[r2SCAN meta-GGA] CaAl2HfO6 [Pbca]: formation enthalpy = -3.5 eV atom⁻¹